DFT results

crystal  space group  theory  remark  orientationally averaged effective hole mass (harmonic average) [mₑ]
Sn$_3$GeSi$_2$N$_8$  Pm, No. 6  DFT-PBE  doubtful  7.090